{"compound": "Ba2NbO4", "space_group": "#139", "method": "r2SCAN, from the optical spectrum", "intraband plasma energy ħω_p [eV]": 2.76}
{"compound": "Pd3PtAl4", "space_group": "I4/mmm", "method": "r2SCAN, from the optical spectrum", "intraband plasma energy ħω_p [eV]": 7.73}
{"compound": "Nb2Be17", "space_group": "#166", "system": "wavelength: 633, thickness: 10", "method": "PBEsol, from the optical spectrum", "intraband plasma energy ħω_p [eV]": 4.32}
{"compound": "AlZr8N7", "space_group": "#194", "method": "r2SCAN, from the optical spectrum", "intraband plasma energy ħω_p [eV]": 3.53}
{"compound": "AlTi4N5", "space_group": "#139", "method": "r2SCAN, from the optical spectrum", "intraband plasma energy ħω_p [eV]": 6.27}
{"compound": "LaNi2Si2", "space_group": "I4/mmm", "method": "r2SCAN, from the optical spectrum", "intraband plasma energy ħω_p [eV]": 4.68}
{"compound": "MgWC2", "space_group": "R-3m", "method": "r2SCAN, from the optical spectrum", "intraband plasma energy ħω_p [eV]": 4.13}
{"compound": "Mg4Hf11N16", "space_group": "I4/mmm", "method": "r2SCAN, from the optical spectrum", "intraband plasma energy ħω_p [eV]": 4.71}
{"compound": "La2Nb12W3O37", "space_group": "#12", "system": "wavelength: 633, thickness: 10", "method": "PBEsol, from the optical spectrum", "intraband plasma energy ħω_p [eV]": 2.13}
{"compound": "Sc5N4H", "space_group": "#87", "method": "r2SCAN, from the optical spectrum", "intraband plasma energy ħω_p [eV]": 3.24}
{"compound": "Cr3SnS8", "space_group": "#166", "method": "r2SCAN, from the optical spectrum", "intraband plasma energy ħω_p [eV]": 1.87}
{"compound": "Sr7LaTa6V2O24", "space_group": "#146", "method": "r2SCAN, from the optical spectrum", "intraband plasma energy ħω_p [eV]": 1.98}
{"compound": "Li2PtAl3O6", "space_group": "#194", "method": "r2SCAN, from the optical spectrum", "intraband plasma energy ħω_p [eV]": 3.04}
{"compound": "Hf8C4N3", "space_group": "#12", "method": "r2SCAN, from the optical spectrum", "intraband plasma energy ħω_p [eV]": 3.77}
{"compound": "NbTeS4", "space_group": "#14", "method": "r2SCAN, from the optical spectrum", "intraband plasma energy ħω_p [eV]": 3.69}
{"compound": "HfTi5N6", "space_group": "C2/m", "method": "r2SCAN, from the optical spectrum", "intraband plasma energy ħω_p [eV]": 6.63}